Crystal	Method	Remark	Result
single copper adatom on Cu(100) under a 3% biaxial compressive strain	transition-state theory on r²SCAN+rVV10	not checked against measurements	rate constant k_hop(25 °C) per path, easiest direction 2600 s⁻¹; rate constant k_hop(100 °C) per path, easiest direction 180000 s⁻¹; rate constant k_hop(250 °C) per path, easiest direction 2.2e+07 s⁻¹; rate constant k_hop(400 °C) per path, easiest direction 3.1e+08 s⁻¹
single Rh adatom on a pseudomorphic Rh monolayer on Ru(0001)	transition-state theory on r²SCAN+rVV10	not checked against measurements; the added element's arrangement is assumed; only a scale, as the barrier is under 3 kT	rate constant k_hop(400 °C) per path, easiest direction 1.7e+11 s⁻¹